Calculated properties

| Compound | Space group | Theory | Largest longitudinal e [C/m²] | Largest longitudinal d [pC/N] | Largest shear d [pC/N] | Size of hydrostatic d [pC/N] | Largest longitudinal g [mV m/N] | Largest thickness coupling k2 [%] |
|---|---|---|---|---|---|---|---|---|
| RhSi3P2 | P1 | DFT-r2SCAN | 0.13 | 0.7 | 1.3 | 0.4 | 4.3 | 0.0 |